First-principles data

SbScSnTe₄ (R3m), -2% uniaxial strain along [0001] by HSE06 => theoretical bandgap energy 0.55 eV
Sr8N4Se (F-43m) by HSE06 => theoretical bandgap energy 1.04 eV
NaMgAu2In2 (P-3m1) by HSE06 => theoretical bandgap energy 0.00 eV
BeO (F-43m), +2% biaxial strain in the (110) plane by MS-B86bl => theoretical bandgap energy 7.15 eV; vs experiment: unstrained BeO (P63mc): band gap 10.6 eV
BaSr₂Tl₄O₉ (barium strontium thallium oxide) (R32) by vdW-DF-cx => theoretical bandgap energy 0.28 eV
NbRuIrCo (Pmmm), -0.8% biaxial strain in the (001) plane by HSE03+SOC => theoretical bandgap energy 0.00 eV
Pb₃SeSn₂Te₄ (I4mm), +2.4% uniaxial strain along [100], other dimensions held by HSE06 => theoretical bandgap energy 0.46 eV
Hf5In (P4/mmm) by HSE06 => theoretical bandgap energy 0.00 eV
TaPt8 (I4/mmm), +1.6% uniaxial strain along [100] by HSE12 => theoretical bandgap energy 0.00 eV
PtP₂ (platinum phosphide) (Pa3̄), on the lattice of PtAs2 by HISS+SOC => theoretical bandgap energy 1.33 eV
Rb₂BaPtO₄ (rubidium barium platinum oxide) (I4̄m2) by OFR2 => theoretical bandgap energy 0.00 eV
Sr₃In₂As₄ (strontium indium arsenide) (C2/m) by r2SCAN0 => theoretical bandgap energy 1.56 eV